crystal	space group	method	formation enthalpy [eV atom⁻¹]
Zn2TiMoN4	P63mc	r2SCAN	-0.70
CuGa₂RhS₅	#8	r²SCAN+rVV10	-0.71